Relaxed structures from a DFT study of the reaction O-H* + O-La(C5H5)2* → (O)2La(C5H5)* + CpH (later ligand exchange; following O-H* + LaCp3 → O-La(C5H5)2* + CpH; the grafted La is bonded to one O and two OH of the surface) on amorphous SiO2 with 4.1 OH per nm²

They can include metastable forms, forms that only their symmetry keeps from distorting, and reference structures, such as a clean host or a free molecule. Many lattices were held, and may come from another functional. Learned potentials proposed many of the starting structures, and made any amorphous part.

A slab (10 C, 21 H, 1 La, 60 O and 29 Si atoms), relaxed in r2SCAN+rVV10 with the first 34 atoms held:
121
Lattice="12.0481 0 0 -0.1842 12.0409 0 0 0 27.5" pbc="T T F"
H 6.495 8.504 6
H 1.397 2.37 6.221
H 5.891 4.253 6.189
H 11.44 11.547 6.235
O 0.269 11.591 6.618
O 0.771 2.226 6.933
O 8.161 3.645 7.092
H 10.633 4.226 7.212
Si 6.606 3.958 7.436
Si 6.571 8.685 7.449
Si 0.771 0.764 7.654
O 7.192 10.182 7.743
H 2.94 4.14 7.884
Si 9.444 3.98 8.027
O 5.941 2.668 8.148
O 7.549 7.546 8.092
O 5.076 8.57 8.086
O 2.237 0.405 8.21
O 6.488 5.182 8.481
O 9.145 0.083 8.704
O 11.695 0.874 8.784
O 9.067 5.368 8.81
O 3.884 10.753 8.875
O 9.703 2.679 8.951
Si 7.654 6.183 8.968
Si 7.948 10.878 9
Si 3.326 0.06 9.347
Si 10.2 1.178 9.301
Si 4.285 9.267 9.312
O 8.806 9.659 9.647
O 2.968 8.441 9.835
O 6.863 11.426 10.101
O 5.329 9.28 10.562
O 2.308 11.819 10.685
Si 3.012 4.292 9.329
O 3.012 5.89 9.449
O 4.473 1.162 9.662
Si 5.366 2.516 9.668
O 4.381 3.745 9.992
O 1.803 3.59 10.157
O 7.322 6.436 10.528
Si 2.858 7.016 10.564
O 6.538 2.627 10.798
O 10.357 1.099 10.905
Si 9.185 9.474 11.221
O 1.416 6.781 11.274
O 10.666 10.021 11.498
O 11.741 3.269 11.586
O 4.141 7.02 11.569
Si 1.311 3.308 11.678
O 9.007 7.964 11.727
Si 7.107 11.504 11.696
O 9.051 3.182 11.78
Si 10.455 2.358 11.933
Si 4.98 8.384 11.908
O 7.967 0.87 12.035
Si 7.612 2.447 12.004
Si 7.672 7.062 11.974
Si 2.013 0.281 12.143
O 8.154 10.357 12.113
O 1.966 1.913 12.223
O 0.338 11.787 12.396
O 6.418 7.973 12.5
O 1.729 4.57 12.645
Si 1.204 6.116 12.742
O 5.832 11.36 12.688
Si 11.41 10.584 12.816
O 3.992 9.242 12.86
O 7.983 5.969 13.105
O 2.786 11.619 13.257
O 10.706 1.817 13.429
O 11.747 6.12 13.351
O 0.209 9.316 13.359
O 7.102 2.778 13.503
O 1.977 7.189 13.708
Si 3.366 10.265 13.943
O 10.334 11.219 13.877
Si 5.9 11.348 14.325
Si 1.162 8.459 14.358
H 7.95 10.369 14.448
Si 10.25 0.69 14.487
Si 8.303 6.23 14.698
O 8.679 0.934 14.786
O 9.727 7.057 14.757
O 7.07 10.331 14.845
O 6.147 0.783 14.921
Si 7.337 1.883 14.863
Si 11.241 6.568 14.851
O 2.271 9.51 14.87
O 4.571 10.669 14.941
O 8.639 4.768 15.372
O 7.161 7.029 15.42
O 0.156 7.761 15.422
H 9.544 4.676 15.715
O 11.149 0.9 15.814
O 11.268 5.293 15.871
H 3.61 7.238 15.868
H 7.67 3.634 16.095
H 9.798 9.608 16.111
O 7.237 2.756 16.193
H 0.049 4.931 16.191
H 10.978 0.339 16.576
C 4.015 7.422 16.856
La 6.549 8.644 16.854
C 9.254 9.554 17.047
H 5.163 5.554 17.251
H 8.335 11.584 17.254
H 3.25 9.456 17.361
C 4.833 6.53 17.585
C 3.839 8.591 17.637
C 8.495 10.587 17.649
H 9.665 7.465 17.706
C 9.178 8.417 17.881
C 5.171 7.147 18.808
C 4.555 8.421 18.842
C 7.948 10.085 18.851
C 8.368 8.742 18.993
H 7.328 10.635 19.548
H 5.776 6.713 19.594
H 4.605 9.131 19.658
H 8.132 8.087 19.821

A slab (10 C, 21 H, 1 La, 60 O and 29 Si atoms), relaxed in r2SCAN+rVV10 with the first 34 atoms held:
121
Lattice="12.0481 0 0 -0.1842 12.0409 0 0 0 27.5" pbc="T T F"
H 6.495 8.504 6
H 1.397 2.37 6.221
H 5.891 4.253 6.189
H 11.44 11.547 6.235
O 0.269 11.591 6.618
O 0.771 2.226 6.933
O 8.161 3.645 7.092
H 10.633 4.226 7.212
Si 6.606 3.958 7.436
Si 6.571 8.685 7.449
Si 0.771 0.764 7.654
O 7.192 10.182 7.743
H 2.94 4.14 7.884
Si 9.444 3.98 8.027
O 5.941 2.668 8.148
O 7.549 7.546 8.092
O 5.076 8.57 8.086
O 2.237 0.405 8.21
O 6.488 5.182 8.481
O 9.145 0.083 8.704
O 11.695 0.874 8.784
O 9.067 5.368 8.81
O 3.884 10.753 8.875
O 9.703 2.679 8.951
Si 7.654 6.183 8.968
Si 7.948 10.878 9
Si 3.326 0.06 9.347
Si 10.2 1.178 9.301
Si 4.285 9.267 9.312
O 8.806 9.659 9.647
O 2.968 8.441 9.835
O 6.863 11.426 10.101
O 5.329 9.28 10.562
O 2.308 11.819 10.685
Si 2.999 4.287 9.331
O 2.991 5.885 9.454
O 4.476 1.163 9.662
Si 5.367 2.519 9.682
O 4.376 3.748 9.989
O 1.791 3.576 10.153
O 7.306 6.463 10.518
Si 2.849 7.015 10.569
O 10.313 1.074 10.906
O 6.5 2.633 10.867
Si 9.238 9.504 11.202
O 1.409 6.785 11.283
O 10.724 10.026 11.47
O 11.726 3.222 11.587
O 4.153 7.009 11.554
Si 1.298 3.294 11.678
O 9.026 7.992 11.703
Si 7.097 11.454 11.706
O 9.021 3.154 11.792
Si 10.43 2.327 11.94
Si 7.665 7.142 11.925
Si 4.951 8.397 11.903
O 7.873 0.842 12.113
Si 7.586 2.423 12.071
O 8.231 10.387 12.098
Si 2.033 0.28 12.153
O 1.983 1.913 12.225
O 0.354 11.799 12.408
O 6.403 8.005 12.504
O 1.693 4.565 12.632
O 5.857 11.141 12.689
Si 1.182 6.112 12.75
O 3.907 9.214 12.821
Si 11.443 10.579 12.812
O 7.998 6.066 13.07
O 0.226 9.301 13.341
O 2.802 11.617 13.269
O 10.645 1.787 13.435
O 11.72 6.124 13.365
O 7.213 2.769 13.629
O 1.959 7.177 13.713
H 4.655 5.396 13.918
Si 3.358 10.243 13.948
O 10.366 11.19 13.881
Si 5.963 11.144 14.341
Si 1.156 8.45 14.364
Si 10.276 0.641 14.517
H 4.315 2.823 14.628
H 8.053 4.087 14.59
Si 8.32 6.265 14.642
H 8.044 10.353 14.573
O 6.189 0.629 14.796
O 8.73 0.876 14.91
C 4.287 5.039 14.874
Si 11.298 6.5 14.916
O 9.75 6.955 14.891
O 2.259 9.5 14.883
O 7.147 10.161 14.875
O 4.591 10.548 14.927
Si 7.336 1.748 14.982
C 4.098 3.689 15.24
O 8.277 4.769 15.255
O 0.146 7.769 15.433
H 7.027 7.988 15.414
O 7.156 7.029 15.481
O 11.248 0.723 15.805
O 11.476 5.234 15.904
C 3.866 5.85 15.957
H 3.879 6.934 15.983
H 0.318 5.039 16.217
O 7.129 2.59 16.281
H 11.117 1.449 16.42
C 3.574 3.66 16.553
La 6.237 4.606 16.906
C 3.42 4.999 16.993
H 3.326 2.769 17.117
H 3.048 5.314 17.96
H 9.193 5.567 18.348
H 7.242 7.39 18.677
C 8.208 5.381 18.761
C 7.179 6.339 18.931
H 8.272 3.203 19.228
C 7.73 4.14 19.233
C 6.064 5.688 19.498
C 6.401 4.324 19.678
H 5.123 6.152 19.765
H 5.763 3.562 20.11

A slab (10 C, 21 H, 1 La, 60 O and 29 Si atoms), relaxed in r2SCAN+rVV10 with the first 34 atoms held:
121
Lattice="12.0481 0 0 -0.1842 12.0409 0 0 0 27.5" pbc="T T F"
H 6.495 8.504 6
H 1.397 2.37 6.221
H 5.891 4.253 6.189
H 11.44 11.547 6.235
O 0.269 11.591 6.618
O 0.771 2.226 6.933
O 8.161 3.645 7.092
H 10.633 4.226 7.212
Si 6.606 3.958 7.436
Si 6.571 8.685 7.449
Si 0.771 0.764 7.654
O 7.192 10.182 7.743
H 2.94 4.14 7.884
Si 9.444 3.98 8.027
O 5.941 2.668 8.148
O 7.549 7.546 8.092
O 5.076 8.57 8.086
O 2.237 0.405 8.21
O 6.488 5.182 8.481
O 9.145 0.083 8.704
O 11.695 0.874 8.784
O 9.067 5.368 8.81
O 3.884 10.753 8.875
O 9.703 2.679 8.951
Si 7.654 6.183 8.968
Si 7.948 10.878 9
Si 3.326 0.06 9.347
Si 10.2 1.178 9.301
Si 4.285 9.267 9.312
O 8.806 9.659 9.647
O 2.968 8.441 9.835
O 6.863 11.426 10.101
O 5.329 9.28 10.562
O 2.308 11.819 10.685
Si 3.011 4.292 9.329
O 3.008 5.889 9.449
O 4.473 1.163 9.661
Si 5.365 2.517 9.668
O 4.38 3.746 9.991
O 1.801 3.59 10.156
O 7.321 6.437 10.528
Si 2.857 7.016 10.564
O 6.536 2.628 10.799
O 10.357 1.1 10.905
Si 9.185 9.473 11.221
O 1.417 6.784 11.276
O 10.667 10.017 11.497
O 11.739 3.271 11.586
O 4.142 7.019 11.568
Si 1.308 3.309 11.678
O 9.004 7.962 11.728
Si 7.108 11.503 11.696
O 9.048 3.182 11.782
Si 10.453 2.358 11.933
Si 4.978 8.384 11.907
O 7.967 0.869 12.033
Si 7.609 2.446 12.006
Si 7.669 7.062 11.976
Si 2.012 0.281 12.142
O 8.156 10.357 12.113
O 1.963 1.913 12.222
O 0.337 11.785 12.394
O 6.415 7.975 12.502
O 1.728 4.57 12.645
Si 1.203 6.116 12.743
O 5.837 11.355 12.693
Si 11.412 10.58 12.814
O 3.987 9.242 12.854
O 7.974 5.969 13.107
O 11.745 6.122 13.35
O 2.785 11.621 13.256
O 10.704 1.815 13.428
O 0.213 9.312 13.355
O 7.1 2.77 13.506
O 1.978 7.183 13.713
Si 3.364 10.265 13.939
O 10.339 11.215 13.879
Si 5.9 11.343 14.33
Si 1.163 8.456 14.358
Si 10.251 0.686 14.486
H 7.957 10.383 14.473
Si 8.304 6.216 14.701
O 8.678 0.921 14.782
Si 11.238 6.57 14.849
O 9.723 7.055 14.754
O 6.147 0.777 14.929
Si 7.339 1.875 14.865
O 2.271 9.509 14.868
O 7.071 10.326 14.855
O 4.569 10.667 14.937
O 8.654 4.747 15.35
O 0.152 7.765 15.421
O 7.167 6.999 15.45
H 9.558 4.663 15.701
O 11.148 0.901 15.813
O 11.264 5.295 15.869
H 3.637 7.265 15.938
H 7.687 3.622 16.092
H 9.822 9.649 16.104
O 7.252 2.746 16.197
H 0.043 4.923 16.184
H 10.979 0.339 16.576
C 4.036 7.493 16.92
La 6.597 8.644 16.874
C 9.29 9.579 17.047
H 3.322 9.573 17.301
H 8.348 11.597 17.285
H 5.133 5.624 17.43
C 3.882 8.708 17.632
C 4.823 6.623 17.708
H 9.736 7.491 17.682
C 8.526 10.597 17.669
C 9.239 8.434 17.872
C 5.165 7.301 18.898
C 4.582 8.59 18.852
C 8.002 10.078 18.873
C 8.438 8.738 18.996
H 4.644 9.345 19.625
H 7.384 10.614 19.582
H 5.75 6.897 19.715
H 8.222 8.073 19.822

A slab (10 C, 21 H, 1 La, 60 O and 29 Si atoms), relaxed in r2SCAN+rVV10 with the first 34 atoms held:
121
Lattice="12.0481 0 0 -0.1842 12.0409 0 0 0 27.5" pbc="T T F"
H 6.495 8.504 6
H 1.397 2.37 6.221
H 5.891 4.253 6.189
H 11.44 11.547 6.236
O 0.269 11.59 6.618
O 0.771 2.226 6.933
O 8.161 3.645 7.092
H 10.634 4.226 7.212
Si 6.606 3.958 7.436
Si 6.571 8.685 7.449
Si 0.771 0.764 7.654
O 7.192 10.182 7.744
H 2.94 4.14 7.884
Si 9.444 3.98 8.027
O 5.941 2.668 8.148
O 7.549 7.546 8.092
O 5.076 8.57 8.086
O 2.237 0.405 8.21
O 6.488 5.182 8.481
O 9.145 0.083 8.704
O 11.695 0.874 8.784
O 9.067 5.368 8.81
O 3.884 10.753 8.875
O 9.703 2.679 8.951
Si 7.654 6.183 8.968
Si 7.948 10.878 9
Si 3.326 0.06 9.346
Si 10.2 1.178 9.301
Si 4.285 9.267 9.312
O 8.806 9.659 9.647
O 2.968 8.441 9.835
O 6.863 11.426 10.101
O 5.329 9.28 10.562
O 2.308 11.819 10.685
Si 3.021 4.299 9.33
O 3.036 5.896 9.455
O 4.475 1.161 9.661
Si 5.365 2.514 9.667
O 4.389 3.747 9.994
O 1.812 3.599 10.152
O 7.316 6.425 10.533
Si 2.845 7.018 10.572
O 6.538 2.617 10.799
O 10.364 1.103 10.902
Si 9.196 9.474 11.213
O 1.396 6.767 11.256
O 10.677 10.017 11.481
O 11.741 3.286 11.551
O 4.126 7.036 11.586
Si 1.311 3.327 11.674
O 9.01 7.959 11.708
Si 7.114 11.493 11.706
O 9.053 3.187 11.772
Si 10.468 2.372 11.914
Si 4.966 8.399 11.912
O 8.004 0.854 12.007
Si 7.629 2.422 11.984
Si 7.667 7.08 11.961
Si 2.011 0.298 12.136
O 8.162 10.342 12.111
O 1.965 1.928 12.214
O 0.328 11.812 12.364
O 6.409 7.98 12.504
O 1.707 4.585 12.641
Si 1.174 6.126 12.744
Si 11.43 10.591 12.789
O 5.881 11.377 12.752
O 4.007 9.272 12.872
O 7.963 6.028 13.141
O 0.238 9.345 13.34
O 2.766 11.633 13.26
O 10.727 1.837 13.408
O 11.724 6.141 13.37
O 7.126 2.718 13.496
H 5.234 4.787 13.489
O 1.956 7.23 13.656
O 10.364 11.216 13.865
Si 3.37 10.294 13.957
Si 1.166 8.475 14.348
C 4.657 4.834 14.405
Si 5.952 11.294 14.403
Si 10.329 0.69 14.462
H 7.974 10.335 14.46
Si 8.335 6.345 14.706
H 4.342 7.019 14.682
O 9.719 7.197 14.71
O 8.763 0.915 14.798
Si 7.419 1.833 14.849
Si 11.218 6.598 14.876
O 2.284 9.513 14.879
O 7.104 10.241 14.872
O 6.247 0.739 15.022
H 4.412 2.686 14.96
C 4.185 6.008 15.031
O 4.558 10.718 14.954
C 4.231 3.731 15.182
H 6.947 8.142 15.187
O 7.137 7.222 15.431
O 0.159 7.79 15.416
O 8.4 5.05 15.618
O 11.272 0.915 15.754
H 8.042 3.668 15.841
O 11.246 5.37 15.916
O 7.447 2.858 16.096
H 10.373 4.967 16.057
C 3.467 5.637 16.19
C 3.5 4.225 16.285
H 11.287 0.252 16.447
La 6.135 5.089 16.759
H 2.968 6.311 16.876
H 3.022 3.628 17.052
H 8.079 7.025 18.787
H 5.466 7.646 18.905
C 7.271 6.337 18.997
C 5.894 6.662 19.05
H 8.332 4.402 19.286
C 7.404 4.958 19.259
C 5.178 5.482 19.354
C 6.109 4.426 19.475
H 4.106 5.4 19.475
H 5.875 3.395 19.711

A slab (10 C, 21 H, 1 La, 60 O and 29 Si atoms), relaxed in r2SCAN+rVV10 with the first 34 atoms held:
121
Lattice="12.0481 0 0 -0.1842 12.0409 0 0 0 27.5" pbc="T T F"
H 6.495 8.504 6
H 1.397 2.37 6.221
H 5.891 4.253 6.189
H 11.44 11.547 6.236
O 0.269 11.59 6.618
O 0.771 2.226 6.933
O 8.161 3.645 7.092
H 10.634 4.226 7.212
Si 6.606 3.958 7.436
Si 6.571 8.685 7.449
Si 0.771 0.764 7.654
O 7.192 10.182 7.744
H 2.94 4.14 7.884
Si 9.444 3.98 8.027
O 5.941 2.668 8.148
O 7.549 7.546 8.092
O 5.076 8.57 8.086
O 2.237 0.405 8.21
O 6.488 5.182 8.481
O 9.145 0.083 8.704
O 11.695 0.874 8.784
O 9.067 5.368 8.81
O 3.884 10.753 8.875
O 9.703 2.679 8.951
Si 7.654 6.183 8.968
Si 7.948 10.878 9
Si 3.326 0.06 9.346
Si 10.2 1.178 9.301
Si 4.285 9.267 9.312
O 8.806 9.659 9.647
O 2.968 8.441 9.835
O 6.863 11.426 10.101
O 5.329 9.28 10.562
O 2.308 11.819 10.685
Si 2.994 4.297 9.327
O 3.003 5.893 9.457
O 4.472 1.164 9.663
Si 5.351 2.525 9.661
O 4.358 3.745 9.988
O 1.778 3.598 10.147
O 7.33 6.432 10.535
Si 2.858 7.022 10.572
O 6.521 2.672 10.783
O 10.367 1.112 10.902
Si 9.183 9.482 11.225
O 1.416 6.802 11.28
O 10.659 10.034 11.519
O 11.728 3.289 11.593
O 4.14 7.03 11.579
Si 1.299 3.322 11.674
O 9.003 7.97 11.732
Si 7.106 11.508 11.707
O 9.036 3.205 11.787
O 7.984 0.887 11.925
Si 10.441 2.376 11.914
Si 4.975 8.397 11.915
Si 7.599 2.446 11.966
Si 7.671 7.066 11.98
Si 2.016 0.298 12.134
O 8.169 10.373 12.121
O 1.967 1.931 12.216
O 0.331 11.818 12.345
O 6.415 7.98 12.506
O 1.711 4.583 12.636
Si 1.188 6.127 12.74
Si 11.474 10.577 12.799
O 5.888 11.395 12.77
O 3.991 9.27 12.854
O 7.965 5.993 13.138
O 11.712 6.174 13.304
O 0.307 9.311 13.271
O 2.752 11.628 13.267
O 10.676 1.815 13.411
O 7.065 2.692 13.478
O 1.98 7.155 13.733
Si 3.363 10.282 13.953
O 10.515 11.208 13.977
Si 1.185 8.455 14.341
Si 10.219 0.656 14.435
Si 5.928 11.286 14.427
O 8.618 0.695 14.559
H 7.943 10.344 14.551
Si 8.295 6.233 14.738
Si 7.389 1.759 14.788
Si 11.21 6.608 14.81
O 9.695 7.103 14.767
O 2.28 9.501 14.88
O 7.057 10.222 14.911
O 6.172 0.739 15.047
H 2.527 3.134 14.957
O 4.533 10.703 14.958
H 6.992 8.021 15.221
O 0.119 7.811 15.378
O 8.574 4.861 15.496
O 7.132 7.094 15.458
H 7.837 3.739 15.722
O 11.373 5.313 15.799
O 10.742 1.127 15.912
C 1.963 3.187 15.879
H 11.704 1.365 16.011
O 7.731 2.712 16.031
H 0.27 5.03 16.059
H 1.428 1.068 16.227
C 1.316 2.113 16.511
H 2.284 5.293 16.53
C 1.796 4.336 16.683
La 10.028 3.573 16.973
C 0.73 2.596 17.72
C 1.042 3.965 17.828
H 8.245 6.125 18.275
H 0.271 1.983 18.491
H 7.094 3.73 18.609
H 0.804 4.611 18.663
C 8.707 5.259 18.731
C 8.099 3.997 18.905
C 10.027 5.18 19.227
H 10.75 5.986 19.239
C 9.04 3.138 19.52
C 10.233 3.869 19.72
H 8.871 2.105 19.799
H 11.137 3.498 20.184

A slab (10 C, 21 H, 1 La, 60 O and 29 Si atoms), relaxed in r2SCAN+rVV10 with the first 34 atoms held:
121
Lattice="12.0481 0 0 -0.1842 12.0409 0 0 0 27.5" pbc="T T F"
H 6.495 8.504 6
H 1.397 2.37 6.221
H 5.891 4.253 6.189
H 11.44 11.547 6.236
O 0.269 11.59 6.618
O 0.771 2.226 6.933
O 8.161 3.645 7.092
H 10.634 4.226 7.212
Si 6.606 3.958 7.436
Si 6.571 8.685 7.449
Si 0.771 0.764 7.654
O 7.192 10.182 7.744
H 2.94 4.14 7.884
Si 9.444 3.98 8.027
O 5.941 2.668 8.148
O 7.549 7.546 8.092
O 5.076 8.57 8.086
O 2.237 0.405 8.21
O 6.488 5.182 8.481
O 9.145 0.083 8.704
O 11.695 0.874 8.784
O 9.067 5.368 8.81
O 3.884 10.753 8.875
O 9.703 2.679 8.951
Si 7.654 6.183 8.968
Si 7.948 10.878 9
Si 3.326 0.06 9.346
Si 10.2 1.178 9.301
Si 4.285 9.267 9.312
O 8.806 9.659 9.647
O 2.968 8.441 9.835
O 6.863 11.426 10.101
O 5.329 9.28 10.562
O 2.308 11.819 10.685
Si 3.008 4.301 9.327
O 3.017 5.897 9.447
O 4.47 1.165 9.662
Si 5.356 2.521 9.662
O 4.373 3.749 9.988
O 1.8 3.599 10.155
O 7.326 6.429 10.532
Si 2.859 7.018 10.57
O 6.524 2.645 10.79
O 10.358 1.106 10.902
Si 9.183 9.478 11.225
O 1.42 6.774 11.273
O 10.655 10.038 11.529
O 11.732 3.281 11.565
O 4.146 7.024 11.571
Si 1.303 3.321 11.674
O 9.006 7.965 11.717
Si 7.102 11.501 11.707
O 9.034 3.198 11.773
Si 10.443 2.38 11.902
Si 4.977 8.391 11.912
O 7.98 0.875 11.975
Si 7.602 2.44 11.979
Si 7.672 7.066 11.976
Si 2.008 0.288 12.132
O 8.163 10.366 12.12
O 1.96 1.923 12.228
O 0.324 11.813 12.355
O 6.42 7.988 12.497
O 1.699 4.57 12.657
Si 1.17 6.124 12.746
Si 11.462 10.574 12.815
O 5.868 11.379 12.751
O 3.99 9.256 12.855
O 7.961 6.003 13.138
O 11.705 6.178 13.303
O 0.286 9.317 13.308
O 2.746 11.611 13.263
O 10.686 1.838 13.405
O 7.082 2.717 13.49
O 1.978 7.16 13.72
Si 3.353 10.258 13.953
O 10.493 11.23 13.978
Si 10.254 0.689 14.45
Si 1.161 8.43 14.364
Si 5.919 11.29 14.405
H 7.95 10.363 14.516
O 8.67 0.804 14.674
Si 8.29 6.292 14.736
Si 7.376 1.803 14.819
O 9.712 7.106 14.761
Si 11.217 6.522 14.861
O 2.27 9.486 14.886
O 7.07 10.254 14.894
O 4.526 10.708 14.949
O 6.175 0.747 15.01
H 2.558 1.055 15.159
H 1.195 3.395 15.195
H 7.038 8.134 15.179
O 7.135 7.202 15.413
O 0.119 7.772 15.402
O 8.458 4.914 15.516
H 7.684 3.768 15.802
O 11.372 5.228 15.768
O 10.892 1.15 15.892
H 2.746 3.6 15.942
C 2.064 1.558 15.981
C 1.81 3.027 16.03
H 11.844 1.001 16.057
O 7.595 2.759 16.088
La 10.067 3.741 16.799
C 1.629 0.993 17.132
C 1.162 3.23 17.36
H 1.522 11.986 17.399
H 0.888 4.202 17.752
C 1.068 2.036 17.991
H 8.556 6.388 18.205
C 9.034 5.526 18.653
H 7.361 4.061 18.787
H 11.145 6.19 18.894
H 0.664 1.86 18.981
C 8.403 4.298 18.958
C 10.395 5.417 19.008
C 9.373 3.431 19.508
C 10.606 4.121 19.537
H 9.197 2.421 19.859
H 11.539 3.745 19.937

A slab (5 C, 15 H, 1 La, 60 O and 29 Si atoms), relaxed in r2SCAN+rVV10 with the first 34 atoms held:
110
Lattice="12.0481 0 0 -0.1842 12.0409 0 0 0 27.5" pbc="T T F"
H 6.495 8.504 6
H 1.397 2.37 6.221
H 5.891 4.253 6.189
H 11.44 11.547 6.236
O 0.269 11.59 6.618
O 0.771 2.226 6.933
O 8.161 3.645 7.092
H 10.634 4.226 7.212
Si 6.606 3.958 7.436
Si 6.571 8.685 7.449
Si 0.771 0.764 7.654
O 7.192 10.182 7.744
H 2.94 4.14 7.884
Si 9.444 3.98 8.027
O 5.941 2.668 8.148
O 7.549 7.546 8.092
O 5.076 8.57 8.086
O 2.237 0.405 8.21
O 6.488 5.182 8.481
O 9.145 0.083 8.704
O 11.695 0.874 8.784
O 9.067 5.368 8.81
O 3.884 10.753 8.875
O 9.703 2.679 8.951
Si 7.654 6.183 8.968
Si 7.948 10.878 9
Si 3.326 0.06 9.346
Si 10.2 1.178 9.301
Si 4.285 9.267 9.312
O 8.806 9.659 9.647
O 2.968 8.441 9.835
O 6.863 11.426 10.101
O 5.329 9.28 10.562
O 2.308 11.819 10.685
Si 3.016 4.297 9.327
O 3.026 5.893 9.446
O 4.472 1.162 9.66
Si 5.359 2.515 9.662
O 4.383 3.746 9.993
O 1.808 3.588 10.148
O 7.327 6.427 10.534
Si 2.859 7.015 10.567
O 6.537 2.613 10.784
O 10.342 1.098 10.905
Si 9.186 9.469 11.22
O 1.414 6.776 11.257
O 11.73 3.276 11.541
O 10.658 10.029 11.514
O 4.146 7.021 11.568
Si 1.303 3.317 11.667
O 9.003 7.961 11.721
Si 7.095 11.493 11.703
O 9.031 3.184 11.789
Si 10.448 2.377 11.899
Si 4.97 8.391 11.911
O 7.966 0.86 12.046
Si 7.596 2.432 11.993
Si 7.666 7.064 11.98
Si 2.01 0.282 12.139
O 8.165 10.361 12.118
O 1.95 1.916 12.221
O 0.324 11.803 12.371
O 6.418 7.996 12.493
O 1.693 4.573 12.636
Si 1.162 6.124 12.73
O 5.845 11.338 12.717
O 3.973 9.25 12.847
Si 11.444 10.571 12.812
O 7.948 6.009 13.15
O 11.694 6.183 13.28
O 0.244 9.32 13.349
O 2.745 11.607 13.273
O 10.714 1.846 13.405
O 7.054 2.75 13.486
O 1.969 7.168 13.695
O 10.423 11.236 13.934
Si 3.35 10.251 13.957
H 7.885 10.211 14.2
Si 10.268 0.699 14.446
Si 1.15 8.418 14.369
Si 5.929 11.26 14.369
Si 8.266 6.324 14.75
O 8.738 1.023 14.809
Si 7.321 1.857 14.833
Si 11.21 6.498 14.847
O 9.71 7.1 14.761
O 7.142 10.275 14.817
O 2.262 9.479 14.884
O 4.548 10.677 14.939
O 6.205 0.712 14.964
H 7.078 8.217 15.191
O 7.126 7.274 15.392
O 0.122 7.734 15.405
O 8.374 4.955 15.555
O 11.337 5.173 15.713
O 11.037 1.064 15.858
H 7.456 3.804 15.875
H 11.832 0.589 16.116
O 7.359 2.815 16.12
La 9.995 3.629 16.582
H 9.119 5.943 18.831
H 11.723 5.294 18.948
C 10.893 4.603 19.018
C 9.522 4.945 18.955
H 7.689 3.682 19.053
C 8.768 3.754 19.075
C 9.67 2.677 19.21
C 10.984 3.201 19.173
H 9.401 1.635 19.329
H 11.901 2.632 19.275

A slab (5 C, 15 H, 1 La, 60 O and 29 Si atoms), relaxed in r2SCAN+rVV10 with the first 34 atoms held:
110
Lattice="12.0481 0 0 -0.1842 12.0409 0 0 0 27.5" pbc="T T F"
H 6.495 8.504 6
H 1.397 2.37 6.221
H 5.891 4.253 6.189
H 11.44 11.547 6.236
O 0.269 11.59 6.618
O 0.771 2.226 6.933
O 8.161 3.645 7.092
H 10.634 4.226 7.212
Si 6.606 3.958 7.436
Si 6.571 8.685 7.449
Si 0.771 0.764 7.654
O 7.192 10.182 7.744
H 2.94 4.14 7.884
Si 9.444 3.98 8.027
O 5.941 2.668 8.148
O 7.549 7.546 8.092
O 5.076 8.57 8.086
O 2.237 0.405 8.21
O 6.488 5.182 8.481
O 9.145 0.083 8.704
O 11.695 0.874 8.784
O 9.067 5.368 8.81
O 3.884 10.753 8.875
O 9.703 2.679 8.951
Si 7.654 6.183 8.968
Si 7.948 10.878 9
Si 3.326 0.06 9.346
Si 10.2 1.178 9.301
Si 4.285 9.267 9.312
O 8.806 9.659 9.647
O 2.968 8.441 9.835
O 6.863 11.426 10.101
O 5.329 9.28 10.562
O 2.308 11.819 10.685
Si 3.01 4.3 9.327
O 3.028 5.896 9.446
O 4.472 1.161 9.66
Si 5.356 2.518 9.662
O 4.374 3.744 9.991
O 1.797 3.601 10.15
O 7.329 6.427 10.534
Si 2.862 7.017 10.569
O 6.527 2.628 10.79
O 10.352 1.106 10.906
Si 9.189 9.469 11.219
O 1.421 6.78 11.262
O 10.667 10.023 11.495
O 11.729 3.282 11.562
O 4.148 7.024 11.572
Si 1.303 3.324 11.671
O 9.004 7.963 11.723
Si 7.103 11.496 11.703
O 9.029 3.196 11.78
Si 10.442 2.385 11.901
Si 4.973 8.394 11.913
O 7.98 0.867 12.005
Si 7.599 2.434 11.984
Si 7.668 7.063 11.981
Si 2.012 0.291 12.136
O 8.173 10.365 12.119
O 1.956 1.925 12.216
O 0.321 11.817 12.354
O 6.42 7.995 12.495
O 1.693 4.578 12.644
Si 1.167 6.13 12.735
O 5.862 11.36 12.732
O 3.981 9.26 12.849
Si 11.468 10.562 12.784
O 7.952 6.006 13.149
O 11.695 6.206 13.273
O 0.293 9.318 13.292
O 2.746 11.615 13.267
O 10.681 1.858 13.418
O 7.078 2.72 13.492
O 1.977 7.163 13.709
O 10.446 11.202 13.919
Si 3.351 10.263 13.954
H 7.893 10.228 14.266
Si 10.268 0.661 14.413
Si 1.165 8.432 14.355
Si 5.926 11.265 14.385
O 8.709 0.872 14.736
Si 8.273 6.314 14.749
Si 7.359 1.808 14.824
Si 11.215 6.535 14.837
O 9.706 7.112 14.758
O 7.113 10.25 14.837
O 2.267 9.489 14.882
O 4.54 10.688 14.944
O 6.196 0.716 14.996
H 7.048 8.183 15.179
O 7.124 7.245 15.4
O 0.11 7.785 15.385
O 8.419 4.946 15.553
O 11.383 5.223 15.716
O 11.086 1.088 15.783
H 7.579 3.772 15.85
O 7.516 2.771 16.099
H 11.261 0.432 16.464
La 10.106 3.596 16.501
H 0.261 2.308 18.84
C 11.355 2.818 18.908
H 11.955 4.965 18.949
H 9.879 1.141 18.965
C 10.081 2.206 18.973
C 11.173 4.217 18.98
H 8.041 3.081 19.146
C 9.112 3.226 19.085
C 9.785 4.47 19.086
H 9.319 5.445 19.162
